First-principles data

| formula | symmetry | functional | result | experiment |
|---|---|---|---|---|
| Rb3H2I3 | No. 2 | r²SCAN+rVV10 shifted to the HSE06 gap | n (λ = 589 nm, E at 29° to a) 1.77; n (λ = 589 nm, E at 36° to c) 1.78; index of refraction at 44° to the b-axis for a wavelength of 589 nm 1.80 | - |
| MgCoAs2O7 | P21/c | r²SCAN+U shifted to the HSE06 gap | n (λ = 589 nm, E at 50° to c) 1.77; n (λ = 589 nm, E at 25° to a) 1.81; b-axis refractive index at 589 nm 1.81 | - |
| C11H12N2O4S | No. 2 | r²SCAN+rVV10 shifted to the HSE06 gap | n (λ = 589 nm, E at 33° to a) 1.59; index of refraction at 11° to the b-axis for a wavelength of 589 nm 1.88; n (λ = 589 nm, E at 49° to c) 1.90 | - |
| BaHo2ZnO5 | No. 62 | r²SCAN shifted to the HSE06 gap | n_a(589 nm) 2.03; b-axis refractive index at 589 nm 2.01; real part of the refractive index for E ∥ c at 589 nm 2.01 | - |
| LaI2Br | No. 63 | r²SCAN+rVV10 shifted to the HSE06 gap | n_a(589 nm) 2.30; b-axis refractive index at 589 nm 2.18; real part of the refractive index for E ∥ c at 589 nm 2.35 | - |
| AgBiNiF6 | No. 163 | r²SCAN+U shifted to the HSE06 gap | ordinary refractive index at 589 nm 1.71; real part of the refractive index for E ∥ c at 589 nm 1.65 | - |
| C12H12Ag2N8Zn | P-421c | r²SCAN+rVV10 shifted to the HSE06 gap | ordinary refractive index at 589 nm 1.82; real part of the refractive index for E ∥ c at 589 nm 1.81 | - |
| Rb2NaSnOF5 | No. 107 | r²SCAN shifted to the HSE06 gap | ordinary refractive index at 589 nm 1.50; real part of the refractive index for E ∥ c at 589 nm 1.54 | - |
| C15H17O4P | No. 4 | r²SCAN+rVV10 shifted to the HSE06 gap | b-axis refractive index at 589 nm 1.67; n (λ = 589 nm, E at 32° to a) 1.81; n (λ = 589 nm, E at 21° to c) 1.84 | - |
| BiBeF5 | No. 15 | r²SCAN shifted to the HSE06 gap+SOC | b-axis refractive index at 589 nm 1.56; n (λ = 589 nm, E at 31° to c) 1.57; n (λ = 589 nm, E at 59° to a) 1.67 | - |
| Eu4OBr6 | No. 186 | r²SCAN+rVV10 shifted to the HSE06 gap | ordinary refractive index at 589 nm 2.00; real part of the refractive index for E ∥ c at 589 nm 2.03 | - |
| β-V2O5 | - | r²SCAN+rVV10 shifted to the HSE06 gap | n (λ = 589 nm, E at 25° to c) 2.42; b-axis refractive index at 589 nm 2.69; n (λ = 589 nm, E at 25° to a) 2.73 | V2O5 (Pmmn): refractive index 2.42 |
| AgAlI4 | I-4 | r²SCAN+rVV10 shifted to the HSE06 gap | ordinary refractive index at 589 nm 2.12; real part of the refractive index for E ∥ c at 589 nm 2.11 | - |
| BaSrRu2O8 | No. 148 | r²SCAN shifted to the HSE06 gap | ordinary refractive index at 589 nm 2.17; real part of the refractive index for E ∥ c at 589 nm 2.14 | - |
| K17Fe5O16 | No. 8 | r²SCAN+U shifted to the HSE06 gap | n (λ = 589 nm, E at 5° to c) 1.76; b-axis refractive index at 589 nm 1.77; principal refractive index at 589 nm (axis close to the bc-plane normal) 1.78 | - |
| C13H14Cl2N2Zn | P21/m | r²SCAN+rVV10 shifted to the HSE06 gap | n (λ = 589 nm, E at 35° to a) 1.67; b-axis refractive index at 589 nm 1.80; n (λ = 589 nm, E at 39° to c) 1.86 | - |